Computed values

[GGA-PBEsol] rhombohedral Ba3P2O8 in No. 166, +4.5% shear strain between [1-100] and [11-20]: strain energy Es = 2.965 meV atom⁻¹, shearing stress (τ) = 1.472 GPa
[GGA-PBEsol] tetragonal ordered Mg0.2Hg0.8S0.2Te0.8 in No. 119, +0.75% biaxial strain in the (001) plane: strain energy Es = 0.434 meV atom⁻¹, avg. in-plane stress (+ = tension) = 0.284 GPa
[GGA-PBEsol] tetragonal MgSnN2 in No. 122, +2% uniaxial strain along [100], other dimensions held: strain energy Es = 2.611 meV atom⁻¹, uniaxial stress (+ tensile, − compressive) = 3.290 GPa
[r²SCAN] orthorhombic ordered In0.6Al0.4P0.6As0.4 in No. 44, -1% biaxial strain in the (001) plane: strain energy Es = 1.609 meV atom⁻¹, avg. in-plane stress (+ = tension) = -1.062 GPa
[r²SCAN+rVV10] 2H-MoTe2, +1.5% shear strain between [1-100] and [0001]: strain energy Es = 0.327 meV atom⁻¹, shearing stress (τ) = 0.271 GPa
[GGA-PBEsol] rhombohedral AlRhF6 in No. 148, -1.5% uniaxial strain along [1-100]: strain energy Es = 0.525 meV atom⁻¹, uniaxial stress (+ tensile, − compressive) = -1.002 GPa
[r²SCAN] rhombohedral Mg3Pb4S7 in No. 166, +0.75% uniaxial strain along [0001]: strain energy Es = 0.361 meV atom⁻¹, uniaxial stress (+ tensile, − compressive) = 0.667 GPa
[BEEF-vdW] monoclinic MgCd5S6 in No. 8, -3.6% biaxial strain in the (010) plane: strain energy Es = 17.67 meV atom⁻¹, avg. in-plane stress (+ = tension) = -2.809 GPa
[rSCAN] GaAl2P2As in I-4m2, +4.5% uniaxial strain along [110], other dimensions held: strain energy Es = 17.13 meV atom⁻¹, uniaxial stress (+ tensile, − compressive) = 5.728 GPa
[CHGNet 0.3.0 (machine-learned potential)] orthorhombic ordered In2S2Te0.5Se0.5 in No. 44, +1.5% shear strain between [010] and [001]: strain energy Es = 0.059 meV atom⁻¹, shearing stress (τ) = 0.047 GPa
[r²SCAN+rVV10] monoclinic SnSi6C in No. 6, -0.75% biaxial strain in the (100) plane: strain energy Es = 1.585 meV atom⁻¹, avg. in-plane stress (+ = tension) = -1.846 GPa
[Tersoff (force field)] SiC in I212121, -0.5% biaxial strain in the (001) plane (remark: doubtful: it relaxed to a cell whose proportions differ from the given one's by over 8%): strain energy Es = 0.620 meV atom⁻¹, avg. in-plane stress (+ = tension) = -1.783 GPa
[PET-MAD-S 1.6 (machine-learned potential)] trigonal ordered SnSi1.5Ge0.5C2 in No. 156, +0.5% uniaxial strain along [11-20]: strain energy Es = 0.239 meV atom⁻¹, uniaxial stress (+ tensile, − compressive) = 1.082 GPa
[PET-MAD-S 1.6+D3(BJ) (machine-learned potential)] ZrSn2S3Se3 in P3m1, -0.75% uniaxial strain along [11-20]: strain energy Es = 0.478 meV atom⁻¹, uniaxial stress (+ tensile, − compressive) = -0.835 GPa
[GFN1-xTB (tight binding)] TiIr7 in Fm-3m, -1% biaxial strain in the (001) plane: strain energy Es = 3.383 meV atom⁻¹, avg. in-plane stress (+ = tension) = -3.803 GPa
[r²SCAN] monoclinic CdSnO3 in No. 11, -1.5% uniaxial strain along [010]: strain energy Es = 1.945 meV atom⁻¹, uniaxial stress (+ tensile, − compressive) = -2.798 GPa